CaSO4 (space group Fmm2), gap: HSE06, wavelength: 589, thickness: 500
functional: r2SCAN with independent particles and HSE06's gap
electronic permittivity by independent particles: 2.64
experimental value: CaSO4 (anhydrite, Cmcm): electronic permittivity = 2.5 (polycrystal, at optical frequencies)

Gd<sub>3</sub>Mg<sub>8</sub>Bi<sub>8</sub> (space group R-3m, #166)
functional: r2SCAN+rVV10
net magnetic moment: 0.37 μB/atom

hafnon (hafnium silicate)
functional: an optimally tuned hybrid with spin-orbit coupling
theoretical band gap: 8.51 eV
experimental value: HfSiO4 (amorphous): band gap = 6.0 eV

HeAl<sub>2</sub>F<sub>6</sub> (space group Fd-3m, #227), start: r²SCAN
functional: GW (G0W0 from r2SCAN)
theoretical band gap: 14.44 eV